Simulation summary

PBEsol gives tetragonal TiCaO3 [I4/mcm] (+1.5% uniaxial strain along [110]) (remark: doubtful) an effective mass of electrons of 0.74 m_e.

r2SCAN gives K2BaCd2Te4 [C2/m] an effective mass of electrons of 0.27 m_e.